Simulation summary

At the ωB97M-V/SMD//B3LYP-D4 level, the first transition state in the aqueous cleavage of the Si-O bond of SiH(SiH3)2-OH (a cluster model of silicon) by water (helped by H3PO4) (3 further explicit waters, etchant at 1 mol/L, associative path; at this point: Si-O forms and H transfer) shows a Si-O Wiberg bond order (bond to the leaving group) of 0.56, a partial charge on the central Si from IAO population analysis of 0.61 e, an IAO charge on the leaving O of -0.76 e and a Wiberg index for the partially formed Si-O bond of 0.14.